GaF3(01-12) (5-fold-coordinated site), reaction Ga(hfac)* + F* + Hhfac(g) → Ga(hfac)2* + HF(g) at a top Ga atom (originally bonded to 5 F), 2.01 nm² cell by HSE06-D3(BJ)//r2SCAN+rVV10 (remark: not checked against measurements; a state may be metastable) -> reaction energy of ligand uptake 0.89 eV
α-AlF3, (11-20) surface, reaction Al* + F* + Sn(acac)2(g) → Al(acac)* + SnF(acac)(g) at a top Al atom (originally bonded to 5 F), 1.39 nm² cell by r2SCAN+rVV10 (remark: not checked against measurements) -> reaction energy of ligand uptake -1.74 eV
β-ZrF4(100), reaction ZrH* + F* + SiH4(g) → ZrH2* + SiH3F(g) at a top Zr atom (originally bonded to 6 F), 1.54 nm² cell by RPBE//r2SCAN+rVV10 (remark: not checked against measurements) -> reaction energy of ligand uptake 0.95 eV
pristine rutile GeO2(110), reaction Ge* + HCOOH(g) → Ge(HCOO)* + H* (on O) at a top Ge atom (originally bonded to 5 O), 1.43 nm² cell by RPBE//r2SCAN+rVV10 (remark: not checked against measurements; sensitive to the slab's thickness) -> reaction energy of ligand uptake -1.04 eV
NiF2 (110), reaction Ni* + F* + Sn(acac)2(g) → Ni(acac)* + SnF(acac)(g) at a top Ni atom (originally bonded to 5 F), 1.20 nm² cell by HSE06-D3(BJ)//r2SCAN+rVV10 (remark: not checked against measurements) -> reaction energy of ligand uptake -0.86 eV
β-ZrF4(100) slab, reaction Zr* + F* + H(Me2amd)(g) → Zr(Me2amd)* + HF(g) (Me2amd = N,N'-dimethylacetamidinate) at a top Zr atom (originally bonded to 6 F), 1.54 nm² cell by ωB97M-V//r2SCAN+rVV10 (remark: not checked against measurements) -> reaction energy of ligand uptake -0.39 eV
fluorinated β-Ga2O3(010) with 11.6 F/nm², reaction Ga(acac)2* + F* + Sn(acac)2(g) → Ga(acac)3* + SnF(acac)(g) at a top Ga atom (originally bonded to 3 F and 2 O), 1.37 nm² cell by r2SCAN+rVV10 (remark: not checked against measurements; a state may be metastable; crowded by its periodic images; the surface is metastable, as it has a lower form) -> reaction energy of ligand uptake 0.39 eV
MgCl2(10-14), reaction Mg* + PEt3(g) → Mg(PEt3)* at a top Mg atom (originally bonded to 5 Cl), 1.56 nm² cell by rev-vdW-DF2//r2SCAN+rVV10 (remark: not checked against measurements) -> reaction energy of ligand uptake -1.18 eV
wurtzite-type ZnO(10-10), clean surface, reaction ZnCl2* + PEt3(g) → ZnCl2(PEt3)* at a top Zn atom (originally bonded to 3 O), 1.34 nm² cell by ωB97M-V//r2SCAN+rVV10 (remark: not checked against measurements; a state may be metastable) -> reaction energy of ligand uptake -1.65 eV
amorphous AlOF, reaction Al* + F* + C2H6(g) → Al(C2H5)* + HF(g) at a top Al atom (originally bonded to 4 F and 2 O), in a rebuilt form of the surface, 1.39 nm² cell by HSE06-D3(BJ)//r2SCAN+rVV10 (remark: not checked against measurements; one site of one small amorphous model) -> reaction energy of ligand uptake 2.01 eV
fluorinated monoclinic ZrO2(-111), with 18.0 F per nm², reaction Zr* + F* + Si(CH3)3(OCH3)(g) → Zr(OCH3)* + SiF(CH3)3(g) at a top Zr atom (originally bonded to already come out onto the surface, 6.4 Å from its site, and has 6 F), in a rebuilt form of the surface, 1.33 nm² cell by RPBE//r2SCAN+rVV10 (remark: not checked against measurements; includes a rearrangement of the surface; the surface has many rebuilt forms, and lower ones may exist; the surface is metastable, as it has a lower form) -> reaction energy of ligand uptake 1.89 eV
fluorinated (-111) facet of m-ZrO2 carrying 18.0 F per square nanometre, reaction ZrH3* + F* + SiH4(g) → ZrH4* + SiH3F(g) at a top Zr atom (originally bonded to already come out onto the surface, 6.4 Å from its site, and has 6 F), in a rebuilt form of the surface, 1.33 nm² cell by RPBE//r2SCAN+rVV10 (remark: not checked against measurements; includes a rearrangement of the surface; the surface has many rebuilt forms, and lower ones may exist; the surface is metastable, as it has a lower form) -> reaction energy of ligand uptake 1.03 eV